RPBE//r2SCAN+rVV10 predicts that the reaction C2H3O2* → C2H3O* + O* at a full inhibitor layer of acetic acid (bound by AcOH → C2H3O2* + ½ H2; 7.4 per nm²) on bare W(110) (1.48 nm² cell) (remark: r2SCAN+rVV10 missed its lab check on layers' densities and losses) has an activation energy (E_act) of 2.47 eV.
r2SCAN + Kubo-Greenwood on PBEsol geometries gives amorphous Rh35Si65 (a-Rh35Si65) (melt-quenched, frozen ions) (remark: this method missed its lab check on glasses; such Si-rich glasses come out far too low; a learned potential made the glass) a ρ_0 of 289 μΩ·cm.
binary-encounter-Bethe (BEB) theory on Hartree-Fock orbitals with an ωB97M-V threshold gives gaseous SbS (name: antimony monosulfide) (remark: not checked against measurements) a Maxwellian electron-impact ionization rate coefficient at T_e = 2 eV of 7.3e-16 m³/s, a Maxwellian electron-impact ionization rate coefficient at T_e = 3 eV of 4.3e-15 m³/s, a Maxwellian electron-impact ionization rate coefficient at T_e = 5 eV of 2.1e-14 m³/s and a Maxwellian electron-impact ionization rate coefficient at T_e = 10 eV of 8.4e-14 m³/s.
HSE predicts that Al on Si's site next to interstitial O in β-Si3N4 in P63/m (charge +1, spin 1, about C1 symmetry, nucleus: Si with 4 N at 1.71 to 1.78 Å, 1.78 Å from the atom with the most spin) (remark: the isotropic part lacks core polarization) has an isotropic hyperfine interaction with the ²⁹Si nucleus of 11.8 MHz and a silicon-29 dipolar hyperfine coupling constant (A∥ − A_iso)/2 of -0.19 MHz.
TASK gives a stack of HfO2 on GaAs(110) (interface 2, the lower (110) face of GaAs against HfO2) (remark: one small model of the interface; the same calculation in HSE06 missed its lab check) a VBO, GaAs relative to a-HfO2, E_v(GaAs) − E_v(a-HfO2) of 2.73 eV and a conduction band offset, E_C(a-HfO2) − E_C(GaAs) of 1.02 eV.
r2SCAN-D4//ωB97X-D3(BJ) gives Cl atom elimination from ZrHCl upon gas-phase electron capture to leave the ZrH⁻ anion (remark: not checked against measurements) a reaction threshold energy from thermochemistry at 0 K of 4.56 eV.
r2SCAN+rVV10 predicts that the reaction O-Ti(OiPr)3* + H2O → O-Ti(OH)(OiPr)2* + iPrOH (co-reactant's ligand exchange; following O-H* + Ti(OiPr)4 → O-Ti(OiPr)3* + iPrOH; the grafted Ti is bonded to one O and one OH of the surface) on hydroxylated (001) surface of anatase TiO2, bearing 4.7 terminal OH groups per square nanometre (cell cross-section 1.28 nm² parallel to the surface) (remark: not checked against measurements; other bonds change too) has a ΔE_rxn from the separated reactants to the separated products of 0.43 eV, an energy of the adsorbed products relative to the separated reactants, before desorption of -0.16 eV and an energy of desorption of the gaseous product of 0.60 eV.
B3LYP-D4/C-PCM predicts that the second intermediate in the aqueous cleavage of the Si-O bond of Si(OH)3-OB(OH)3⁻ (a cluster model of borosilicate glass) by water (helped by H3PO4) (3 further explicit waters, etchant at 1 mol/L, associative path; at this point: adduct) has a distance between the central Si and the leaving O of 1.968 Å.
PBE0-D3(BJ) gives the gas-phase reaction SO2Cl2 → SO2Cl + Cl a S-L bond length in the reactant (L = leaving ligand, bound through Cl) of 2.013 Å, an overall Wiberg-Mayer bond order between the leaving ligand and the rest of the complex of 0.70, a relaxed force constant of the cleaved bond, before cleavage of 253 N/m, a Σq_Bader over the atoms of the leaving ligand, reactant state of -0.20 e and an electronic dissociation energy with fragments kept at their geometries in the reactant of 263 kJ/mol.
ωB97M-V without VV10//ωB97X-D3(BJ) predicts that gaseous PtCl2(CO)2 (name: dicarbonyldichloroplatinum) (remark: not checked against measurements) has a mean electronic polarisability at zero frequency of 13.9 Å^3.
r2SCAN-D4//ωB97X-D3(BJ) predicts that the gas-phase EI fragmentation pathway SnF2I + e⁻ → SnF2 + I⁺ + 2e⁻ (remark: not checked against measurements) has a reaction threshold energy from thermochemistry at 0 K of 11.13 eV.
PBEsol (partly with r2SCAN force constants) + T-matrix and Boltzmann transport gives Al_Ge in rutile germanium oxide in P42/mnm, tetragonal (charge state -1, free-carrier scattering neglected, defect concentration 1 × 10²⁰ cm⁻³, directionally averaged) (remark: the same calculation in r2SCAN missed its lab check on dopants that give free carriers; the defect's scattering is probably a little low) a LTC at 300 K with the defect modelled solely by changes in interatomic force constants of 43.4 W m-1 K-1.